Crystal; Space group; Case; Method; Result
Pt3Sn; P63/mmc; -; r2SCAN+D3(BJ)+SOC; density of states within about 0.2 eV of the Fermi energy 0.446 states/eV per atom
(010)-oriented Ag2HgGeSe3Te surface; Cm; film thickness 4.2 Å; HSE12; computed minimum direct energy gap 2.812 eV